formula  case  functional  remark  ²H C_Q [MHz]  ηQ
amorphous oxide with a metal composition of In:Ga:Zn = 1:1:2  H atom (neighbours Zn at 1.75 Å (which has 3 O), In at 1.90 Å (4 O), Zn at 1.98 Å (3 O); nearest O at 2.57 and 2.78 Å) at an O vacancy holding two H (charge +2; as one H on metal and a hydroxyl; the missing O was bonded to 1 In and 3 Zn; nearest metals Zn at 2.0 Å, Zn at 2.0 Å, In at 2.1 Å, Zn at 2.4 Å and Zn at 3.6 Å)  HSE06 on r2SCAN geometries  such values missed their lab check, which had only other elements; a learned potential made the glass  0.042  0.74
a-InGaZnO4 (low density, 5.53 g/cc)  H atom (of a hydroxyl; nearest O at 0.974 and 1.80 Å; its O has Zn at 1.99 Å (which has 4 O), Zn at 2.05 Å (4 O), In at 2.50 Å (4 O)) at interstitial H (charge -1; as a hydroxyl; nearest metals Zn at 2.5 Å, Zn at 2.5 Å, In at 2.6 Å, Ga at 2.7 Å and Ga at 2.9 Å)  DFT (r2SCAN)  such values missed their lab check, which had only other elements; a learned potential made the glass; metals trap two of the electrons, and in HSE06 such forms are almost never as stable as charge +1  0.262  0.04
amorphous oxide with a metal composition of In:Ga:Zn = 2:1:2  H atom (of a hydroxyl; nearest O at 0.973 and 2.07 Å; its O has Zn at 1.94 Å (which has 4 O), Zn at 2.03 Å (4 O), In at 2.43 Å (6 O)) at interstitial H (charge -1; as a hydroxyl; nearest metals Zn at 2.3 Å, In at 2.5 Å, Zn at 2.5 Å, In at 2.6 Å and Ga at 2.7 Å)  LAK on r2SCAN geometries  such values missed their lab check, which had only other elements; a learned potential made the glass; it may ionize in a larger cell; metals trap two of the electrons, and in HSE06 such forms are almost never as stable as charge +1; includes a lasting rearrangement of the glass  0.266  0.01